Computed values

formula, symmetry, case, functional, remark, result
monoclinic AgAuBr5, C2/m, "biaxial ε_∥ = -0.8%, (100) plane", rev-vdW-DF2, -, average volume per atom 31.4 Å³/atom
cubic SnAuSb, P-43m, -, DFT-r2SCAN, -, ΔH_f 0.03 eV atom⁻¹
hexagonal K4Na2PBi, P-6m2, lattice parameters set to K4Na2AsBi values, DFT-PBEsol, -, "C44 7.95 GPa; isotropic Poisson ratio (VRH) 0.248; longitudinal wave velocity of the polycrystalline aggregate 3.114 km/s; speed of sound (shear waves, polycrystal) 1.802 km/s; θ_D from elastic constants 181.7 K"
Pd2Co3Pt2Ni, I-4m2, -1.5% biaxial strain in the (100) plane, PET-OMat-S (machine-learned potential), -, strain energy 4.492 meV per atom; mean in-plane stress (negative in compression) -3.732 GPa
rhombohedral Fe4Ti3Mg, R-3m, -, EAM (force field), without LO-TO splitting, highest phonon wavenumber at q = 0 (without LO–TO splitting) 371 1/cm
cubic AlRhRuTi, F-43m, "+2.4% biaxial strain parallel to (110), zero out-of-plane strain", MS0, -, strain energy 24.35 meV per atom; mean in-plane stress (negative in compression) 11.58 GPa
tetragonal CuAuPd6, P4/mmm, +2.4% axial strain along [001] at fixed cross-section, DFT-HSE06, -, calculated electronic band gap 0.00 eV
orthorhombic PtLi2Sr, Cmcm, -, r2SCAN+SOC, doubtful: it includes the strain energy of another functional's geometry, ΔH_f -0.46 eV atom⁻¹
BaTiSe3, P63/mmc, +1% uniaxial strain along [0001], DFT-r2SCAN, -, mean transverse strain ε_trans -0.160 %
SrCaAs4O8, Cm, -, SCAN+rVV10, -, median of the energy distribution of optical transitions 8.014 eV
monoclinic CoRu5Nb2Ta2, Cm, "80% unlike-species pairs, Cm ordering", PET-OMat-S (machine-learned potential), -, average volume per atom 15.3 Å³/atom
tetragonal Fe8Ir, I4/mmm, -, DFT-HSE06, doubtful: it relaxed to a cell whose proportions differ from the given one's by over 8%, average volume per atom 13.0 Å³/atom
rhombohedral In3SrBa2Ge3H3, R3, -, MACE-MPA-0 (machine-learned potential), -, modulus of rigidity (Hill average) 23.81 GPa; E_Hill 58.79 GPa; C11 78.16 GPa; C12 28.03 GPa; C13 20.89 GPa; C33 47.93 GPa
hexagonal ordered Ta0.375Nb0.625N, P-6m2, "19% unlike-species pairs, P-6m2 ordering", DFT-PBEsol, -, DOS near E_F (about ±0.4 eV) 0.130 states/eV per atom; total-energy difference E − E(ordered P3m1) -0.565 meV per atom
trigonal SnPtHf6, P-3, -, PET-MAD-S 1.6 (machine-learned potential), -, K_0 112 GPa
tetragonal ZnCoZr2, P4/mmm, -, PBEsol+DMFT, "not the ground state; doubtful: differences from other cells or methods may come from unequal k-meshes, smearings or other settings", quasi-particle mass in units of the bare band mass 1.489